Simulation summary

Q: What does DFT-HSE06 give for Sb substituting for S (site 1 of 2) in SrCa5S6 in C2/m (1 in 18)?
A: The lattice constant a is 7.145 Å, the lattice constant b is 12.33 Å, the lattice constant c is 7.069 Å, the mean distance from the doped site to its 6 nearest neighbours is 3.053 Å and the change in volume per atom is 2.431 %.

Task: estimate the DFT-r2SCAN result for niobium at the vanadium position (Nb_V) (next to 4 Mo, 4 Pd and 6 V) in V3Mo2Pd in P4/mmm (1 in 12).
Answer: density of states within about 0.4 eV of the Fermi level 0.893 states/eV per atom

Task: estimate the optB86b-vdW result for Ba4CuZn in P4/mmm.
Answer: density of states within about 0.2 eV of the Fermi level 1.156 states/eV per atom

Q: What does DFT-PBEsol give for the (11-20) surface of MgCuP in P63mc (5.9 Å film) (remark: doubtful: the cells may differ in a second way, such as a distortion that only some of them made, so their differences needn't come from the stated change)?
A: The ionization energy is 4.8 eV.

Q: What does DFT (LDA) give for the (101) surface of Hg2SiS4 in I-42m (15.1 Å film)?
A: The electron affinity is 5.0 eV.

Q: What does DFT-r2SCAN give for beryllium at the tin position (Be_Sn) in stannite Cu2HgSnSe4 (1 in 4)?
A: The substitution energy is -0.1 eV.

Q: What does DFT-HSE06 give for tellurium at the molybdenum position (Te_Mo) in VMoO5 in P4/n (1 in 4)?
A: The net spin moment of the cell is 2 μB and the largest spin moment on one atom is 0.464 μB.

Q: What does DFT-PBEsol give for a neutral magnesium-on-calcium antisite defect (Mg_Ca) in Ca4MgAg3 in P4/mmm (32-atom cell)?
A: The density of states within about 0.4 eV of the Fermi level is 0.696 states/eV per atom.

Task: estimate the MACE-MPA-0 (machine-learned potential) result for WCoPt2 in I4/mmm.
Answer: volume 14 Å³/atom

Task: estimate the SevenNet-0 (machine-learned potential) result for CrMn2Ga in P4/mmm (remark: doubtful: it relaxed to a cell whose proportions differ from the given one's by over 8%; without LO-TO splitting).
Answer: top optical phonon 271 cm-1

Task: estimate the DFT-r2SCAN result for bromine at the sulfur position (Br_S) (site 1 of 2) in a sheet of ZrTiSnS6 (1 in 24).
Answer: lattice constant a 6.292 Å, height between the outermost atoms 3.167 Å, mean distance from the doped site to its 3 nearest neighbours 2.859 Å and change in area per atom 1.287 %

Q: What does DFT-HSE06 give for the (110) surface of Sr2MgZn in Fm-3m (11.2 Å film)?
A: The work function is 2.8 eV.

Q: What does DFT (LDA) give for a neutral Zr vacancy in Zr4As3 in I-43d (28-atom cell, Zr-rich) (remark: doubtful: it includes the strain energy of another functional's geometry)?
A: The defect formation energy is 2.0 eV.

Q: What does BEEF-vdW give for a TiTaCN(11-20) slab in R3m (6.1 Å film)?
A: The work function is 4.0 eV.

Q: What does DFT-PBEsol give for Y2SiSe in R-3m?
A: The volume is 24 Å³/atom.

Task: estimate the SG4 result for a neutral nitrogen interstitial (N_i) in Nb2Ti3C5 in R-3m (40-atom cell, from the pure elements) (remark: doubtful: it includes the strain energy of another functional's geometry).
Answer: defect formation energy 3.0 eV